First-principles data

## RbLiMoO4 (rubidium lithium molybdate) (P63, hexagonal)
DFT (PBE) results
heat of formation: -2.18 eV/atom